otherwise H-covered Ge(001)-(2×1) with an in-plane strain of +1.5%, reaction Cl* + H* → HCl(g) (recombinative desorption) at the two atoms of one dimer (Ge-Cl and Ge-H), slab model with a 2.64 nm² lateral cell by RPBE//r²SCAN+rVV10 (remark: not checked against measurements) -> reaction energy including product desorption 1.46 eV
surface reaction cyclo[CH(SiH₃)CHCHCHCH]* → cyclo[CH(SiH₂)CHCHCHCH]* + H* over the Si-terminated (110) plane of Mo₃Si by rev-vdW-DF2 (remark: not checked against measurements) -> energy of reaction with all species adsorbed separately 0.16 eV
cyclo[C(CC)CCHCCHCH](ads) + O(ads) → cyclo[C(CC)CCCCHCH](ads) + OH(ads) on Ru(10-11) by RPBE//rev-vdW-DF2 (remark: not checked against measurements) -> energy of reaction with all species adsorbed separately 0.92 eV
reaction cyclo[CH(Si)CHCHCHCH]* → (Cp)* + Si* on Si-terminated ZrSi2(021) (axes c < a < b) by optB88-vdW//rev-vdW-DF2 (remark: not checked against measurements) -> energy of reaction with all species adsorbed separately -0.22 eV
4H-SiC(0001) with H on all other sites, reaction H(g) + NH2* → NH* + H2(g) (abstraction by a radical) at a surface Si atom, neighbouring Si capped by H, 0.98 nm² simulation cell by r²SCAN+rVV10 (remark: not checked against measurements) -> reaction energy with both reactants and products at infinite separation 0.30 eV
the reaction RhO(EtCp)* → Rh(EtCp)* + O* on Rh(211) by rev-vdW-DF2 (remark: this method puts whole depositions too far uphill; a bond is so stretched that an adsorbate may be little more than its pieces) -> energy of reaction with all species adsorbed separately -0.01 eV
elementary step Mo(cyclo[C(CHCH₃)CHCHCHCH])(ads) → Mo(ads) + cyclo[C(CHCH₃)CHCHCHCH](ads) on the Mo(110) surface by RPBE//rev-vdW-DF2 (remark: this method puts whole depositions too far uphill) -> energy of reaction with all species adsorbed separately -0.20 eV
H₂O* + Cl* → HCl* + OH* on the Si-terminated (10-11) surface of hexagonal MoSi₂ by optB88-vdW//rev-vdW-DF2 (remark: not checked against measurements) -> energy of reaction with all species adsorbed separately 0.24 eV
hydroxylated m-HfO₂(-111) with 2.3 terminal and 2.3 bridging OH groups per nm², reaction O-Hf(C5H5)(NMe2)2* + OH → O-Hf(C5H5)(NMe2)(OH)* + NMe2 (ligand's substitution by a radical; following O-H* + HfCp(NMe2)3 → O-Hf(C5H5)(NMe2)2* + HNMe2; the grafted Hf is bonded to two O of the surface), slab model with a 1.31 nm² lateral cell by r²SCAN+rVV10 (remark: not checked against measurements) -> reaction energy with both reactants and products at infinite separation -2.24 eV
dissociation of Ta((CH₃)₃CN)(NH₂)* into Ta(NH₂)* and (CH₃)₃CN* on N-terminated ε-TaN(10-11) by r²SCAN+rVV10//rev-vdW-DF2 (remark: this method puts whole depositions too far uphill) -> energy of reaction with all species adsorbed separately 0.27 eV
bond scission step MoNF₂* → MoF₂* + N* on the Mo/N-terminated (001) facet of β-Mo₂N by RPBE//rev-vdW-DF2 (remark: this method puts whole depositions too far uphill) -> energy of reaction with all species adsorbed separately 0.19 eV
Si(100)-(2×1), with one H on each dimer atom, etch step F2(g) → F (on a further Si) + F (on its neighbour Si), with the surface's Si-Si and Si-Si parted (the first reaction of F2 near the Si-Si back bond of (*Si)2(*SiH)SiH), 1.18 nm² cell by HSE06-D3(BJ)//r²SCAN+rVV10 (remark: not checked against measurements) -> reaction energy from the separated reactants to the product -5.71 eV